Computed values

r2SCAN+SOC run on BaNb7O9 (P4/mmm), Ag-on-Nb substitution (Ag_Nb) (site 3 of 3), 7.14% Ag finished: D(E) averaged from about 0.4 eV below to about 0.4 eV above E_F = 0.290 states/eV per atom
DFT (PBEsol) run on B2 RuAl (Pm-3m), W substituting for Ru, 1 in 32 finished: D(E) averaged from about 0.4 eV below to about 0.4 eV above E_F = 0.717 states/eV per atom